Computed values

PBEsol ΔSCF on HSE06+D3(BJ) geometries gives a Mo atom (bonded to 5 S at 2.38 to 2.39 Å and 1 Cl at 2.45 Å; bonded to the added Cl; 3.1 Å into the monolayer MoS2 from the other interface) at Cl on S's site with added H (charge +2; 0.6 Å into the monolayer MoS2 from the interface) in a stack of 1L MoS₂ covered by amorphous HfO₂ (remark: atoms' shifts narrowly missed their lab check; one small model of the interface) a Mo 3d CLS vs. the same atom with the defect absent of 0.56 eV, a Mo 3d core-level shift in the initial-state approximation, with respect to the same atom in the absence of the defect of 0.66 eV and a Mo 3d ΔBE, final-state part (with defect minus without, same atom) of -0.10 eV.
PBEsol ΔSCF on r2SCAN geometries gives a Mo atom (bonded to 2 O at 2.15 to 2.25 Å and 7 Mo at 2.54 to 3.12 Å; 3.0 Å from the defect's centre; in the electrode's outer plane) at La on Mo's site (0.6 Å outside the electrode's outer plane) in a stack of Mo(110)/a-Al₂O₃/Mo(110) MIM structure with 6.2 added oxygen atoms per nm² (remark: atoms' shifts narrowly missed their lab check; one small model of the interface; the stack has a lower, rebuilt form) a Mo 3d CLS vs. the same atom with the defect absent of -0.29 eV, a Mo 3d core-level shift in the initial-state approximation, with respect to the same atom in the absence of the defect of -0.29 eV and a Mo 3d ΔBE, final-state part (with defect minus without, same atom) of 0.00 eV.